Calculations on a Rh atom occupying a Zn lattice site in zincite (ZnO) (charge +2, spin 1/2, about Cs symmetry, nucleus: Zn with 4 O at 1.94 to 2.06 Å, 3.42 Å from the atom with the most spin, mean of 2 alike) with hybrid DFT (HSE06) (remark: the isotropic part lacks core polarization) yield an isotropic ⁶⁷Zn hyperfine coupling a of 2.79 MHz and an axial ⁶⁷Zn hyperfine coupling b (A∥ = a + 2b) of 0.70 MHz.